Calculated properties

Au₃NaO₄ (P2₁/c, #14) by Meep, on r2SCAN with the gap of HSE06 => WGP ER (λ = 248 nm) 26.0 dB, transmission of the wire grid at 248 nm 48 %
Sb4S3 (R-3m) by Meep, on r2SCAN+D4 => WGP ER (λ = 248 nm) 24.1 dB, transmission of the wire grid at 248 nm 52 %
GdGeSc (I4/mmm, #139) by Meep, on r2SCAN => WGP ER (λ = 248 nm) 30.6 dB, transmission of the wire grid at 248 nm 45 %
ordered Na₀.₅Li₁.₅SrCd₆ (P-6m2, #187) by Meep, on r2SCAN => WGP ER (λ = 248 nm) 10.5 dB, transmission of the wire grid at 248 nm 39 %
BrGdO₄W (P-1, #2) by Meep, on r2SCAN+U with the gap of HSE06 => WGP ER (λ = 248 nm) 3.2 dB, transmission of the wire grid at 248 nm 89 %
Fe8Ir (I4/mmm) by Meep, on r2SCAN => WGP ER (λ = 248 nm) 22.8 dB, transmission of the wire grid at 248 nm 49 %
Sb4Se2S (R-3m) by Meep, on r2SCAN+D4 => WGP ER (λ = 248 nm) 21.6 dB, transmission of the wire grid at 248 nm 52 %
K2Li2Te5 (Cmcm) by Meep, on r2SCAN+rVV10 with the gap of HSE06 => WGP ER (λ = 248 nm) 22.7 dB, transmission of the wire grid at 248 nm 51 %